Simulation summary

Tl2Mg5Ba (space group Immm, No. 71), (011) surface / DFT-r2SCAN / vacuum work function: 2.61 eV
Cu3SiTe4 (space group I-42m, No. 121), (101) surface / r2SCAN+rVV10 / vacuum work function: 5.08 eV
MoNb2 (space group I4/mmm, No. 139), (112) surface / DFT-r2SCAN / vacuum work function: 3.80 eV
InPr2H2 (space group I4/mmm, No. 139), (116) surface / DFT-r2SCAN / vacuum work function: 2.89 eV